DFT results

* BiMgBaH (space group #156): DD-RSH-CAM calculated energy band gap 2.04 eV
* alpha-AgGaO2 (space group R-3m), -3% uniaxial strain along [0001], other dimensions held: TASK calculated energy band gap 1.90 eV [measured: unstrained AgGaO2 (α, delafossite, R-3m): band gap = 2.38 eV]
* D019 GaFe3, +1.6% uniaxial strain parallel to [0001]: HISS calculated energy band gap 0.00 eV
* HfMo3 (space group P4/mmm): DFT-PBEsol calculated energy band gap 0.00 eV
* KNaBr2 (space group #225): DD-RSH-CAM calculated energy band gap 6.28 eV
* Al2Cu2MgBa (space group #164): DFT-PBEsol calculated energy band gap 0.00 eV
* HgCd4SeTe4 (space group #82), +2.4% uniaxial strain parallel to [110]: DFT-r2SCAN calculated energy band gap 0.72 eV
* SnSi3 (space group P-4m2): evGW0@r2SCAN calculated energy band gap 0.78 eV
* WLuO4 (space group #65): DFT-HSE06 (remark: doubtful: a missing or small moment may come from starting with too little spin, or none) calculated energy band gap 0.00 eV
* Zn5S3Te2 (space group #44): DFT-HSE06 calculated energy band gap 1.74 eV
* Ag2SrS2 (space group #164): DFT-PBEsol calculated energy band gap 0.73 eV
* CdPb4STe4 (space group #166): DFT-HSE06 calculated energy band gap 0.88 eV
* MoVF6 (space group #148), +1.5% uniaxial strain parallel to [11-20]: DFT-r2SCAN calculated energy band gap 0.54 eV
* SnSi7 (space group Cm), -0.8% biaxial strain in the (001) plane: vdW-DF-cx calculated energy band gap 0.15 eV
* Hf4N (space group Pm-3m): HSE03 calculated energy band gap 0.00 eV
* TiPbS2Se2 (space group #156), keeping the SnTiS2Se2 lattice: r2SCAN-L calculated energy band gap 0.00 eV